Simulation summary

With rev-vdW-DF2, we obtain for LiBiO₂ (space group P2₁/m, No. 11) a mean distance d_avg of the 2 nearest atoms from the Li site of 1.894 angstrom.
With r²SCAN, we obtain for LiAs₃O₈ (space group C2/m, No. 12) a mean distance d_avg of the 2 nearest atoms from the Li site of 1.919 angstrom.